crystal, symmetry, case, method, remark, result, experimental value
Mo4S3Se4Te, "Cm, #8", under uniaxial strain of +1.6% in the [010] direction, r²SCAN+D3(BJ), -, unit-cell parameter a 26.47 angstrom; b lattice parameter 3.331 angstrom; lattice parameter c 5.651 angstrom; density ρ 6.301 g/cm^3; average nearest-neighbour interatomic distance 2.469 angstrom; min. Se–1NN distance 2.512 angstrom, -
CuBiH4, Cmmm, -, SevenNet-l3i5 (machine-learned potential), doubtful: it relaxed to a cell whose proportions differ from the given one's by over 8%; without LO-TO splitting, highest phonon wavenumber at q = 0 (without LO–TO splitting) 1516 1/cm, -
Ti3NbSi8, "Pmm2, #25", -, DFT-PBE, doubtful: it includes the strain energy of another functional's geometry, formation enthalpy -0.52 eV/atom, -
CuBr2, P21/c, -, DFT-PBE, doubtful, density ρ 4.992 g/cm^3; unit-cell parameter a 4.226 angstrom, CuBr2 (phase not stated): density 4.71 g/cm³ (monoclinic crystals)
ZnTe, -, -, DFT-PBEsol, doubtful, average high-frequency dielectric constant 9.059, electronic permittivity 7.3 (zincblende)
Sn5Pb7Si4, P3m1, -, DFT-PBE, doubtful: it includes the strain energy of another functional's geometry, formation enthalpy 0.33 eV/atom, -
NiAs-type NiTe, "P6_3/mmc, #194", biaxially strained by -1.5% in the (0001) plane, DFT-PBEsol, -, density of electronic states g(E) within roughly 0.2 eV on either side of the Fermi level 0.587 states/eV per atom; average Fermi velocity 4.989 10⁵ m/s; energy relative to the unstrained structure 5.239 meV per atom; mean in-plane stress (negative in compression) -3.143 GPa, -
CuZnCl4, P-4m2, -, PBE+D3, -, density of electronic states g(E) within roughly 0.2 eV on either side of the Fermi level 0.451 states/eV per atom; spin polarisation near the Fermi level -93.75 %; maximum site-projected spin moment 0.482 Bohr magnetons, -